At the r²SCAN molecular dynamics level, the recoil ejection of F from the surface of aminated monoclinic HfO2(001), with 3.8 bridging NH2 and 3.8 bridging OH per nm², then modified (added HF: 0.9 per nm²) (kick along the outward normal to the F atom, which has 2 F-Hf bonds to the surface and lies 1.60 Å below the highest atom, 1.06 nm² cell at 0 K, one trajectory after a recoil of 10.18 eV) (remark: the fragment may still share charge with the slab where its flight was stopped) shows an atomic-sphere magnetic moment of the F at t = 5.38 fs of 0.00 μB, an atomic-sphere magnetic moment of the F at t = 11.12 fs of 0.00 μB, an atomic-sphere magnetic moment of the F at t = 16.24 fs of 0.00 μB, an atomic-sphere magnetic moment of the F at t = 22.74 fs of 0.00 μB, an atomic-sphere magnetic moment of the F at t = 28.41 fs of 0.00 μB and an atomic-sphere magnetic moment of the F at t = 35.51 fs of 0.00 μB. At the r²SCAN molecular dynamics level, the recoil ejection of F from the surface of fluorinated C-type In$_{2}$O$_{3}$(111) with 3.4 bridging F per nm² (single trajectory, 6.572 eV given to the F on top of the slab (2 F-In bonds to the surface), directed 25° off the outward normal along a random unobstructed azimuth, 1.78 nm² lateral cell, 0 K) shows an atomic-sphere magnetic moment of the F at t = 7.82 fs of 0.00 μB, an atomic-sphere magnetic moment of the F at t = 15.06 fs of 0.00 μB, an atomic-sphere magnetic moment of the F at t = 24.56 fs of 0.00 μB, an atomic-sphere magnetic moment of the F at t = 35.47 fs of 0.24 μB, an atomic-sphere magnetic moment of the F at t = 49.54 fs of 0.40 μB and an atomic-sphere magnetic moment of the F at t = 64.84 fs of 0.48 μB. At the r²SCAN molecular dynamics level, the recoil ejection of F from the surface of Si(111), with one H on each top Si atom, then modified (added HF: 5.2 per nm²) (kick along the outward normal to the F atom, which has 1 F-Si bond to the surface and is outermost, 1.15 nm² cell at 0 K, one trajectory after a recoil of 8.741 eV) shows an atomic-sphere magnetic moment of the F at t = 5.89 fs of 0.00 μB, an atomic-sphere magnetic moment of the F at t = 12.63 fs of 0.00 μB, an atomic-sphere magnetic moment of the F at t = 20.68 fs of 0.00 μB, an atomic-sphere magnetic moment of the F at t = 29.68 fs of 0.36 μB, an atomic-sphere magnetic moment of the F at t = 41.68 fs of 0.49 μB and an atomic-sphere magnetic moment of the F at t = 55.18 fs of 0.55 μB.